| compound | space group | system | functional | result |
|---|---|---|---|---|
| orthorhombic tantalum vanadium silicide (TaV2Si6) | #21 | W_Ta, 1 in every 4 substituted | DFT (r2SCAN) | lattice constant a 4.633 Å; lattice constant b 7.962 Å; lattice constant c 6.395 Å; mean distance from the doped site to its 10 nearest neighbours 2.614 Å; change in volume per atom -0.750 % |
| hexagonal scandium iridium arsenide (Sc6IrAs2) | #189 | (10-10) facet, 12.6 Å thick film | DFT (r2SCAN) | density of states within about 0.2 eV of the Fermi level 1.027 states/eV per atom |
| hexagonal scandium tantalum nitride (ScTaN2) | #194 | (11-20) facet, 7.6 Å thick film | DFT (PBEsol) | density of states within about 0.2 eV of the Fermi level 0.385 states/eV per atom |
| tetragonal Cu3ScAl2SiSe8 | #81 | - | DFT (PBEsol) | energy of formation -0.64 eV/atom |
| Zr2S3 | C2/m | neutral Zr vacancy (site 1 of 3), 30-atom cell, S-rich | r2SCAN+D3(BJ)-ATM | defect formation energy -1.75 eV |
| Y2Al3Si2 | C2/m | Hf substituting for Y, 1 in 8 | hybrid DFT (HSE06) | density of states within about 0.4 eV of the Fermi level 0.227 states/eV per atom |
| orthorhombic silver oxide (Ag2O3) | #43 | (110) facet, 4.0 Å thick film | DFT (r2SCAN) | mean distance to the nearest neighbour 1.985 Å; distance between the film's outermost nuclei 3.390 Å; shortest distance between two atoms 1.950 Å |
| rhombohedral intermetallic CoPt2Cu2 | #166 | - | DFT (PBEsol) | lattice constant a 2.670 Å; lattice constant c 31.43 Å; density 14.79 g/cm³; mean distance to the nearest neighbour 2.557 Å; shortest distance between two atoms 2.484 Å |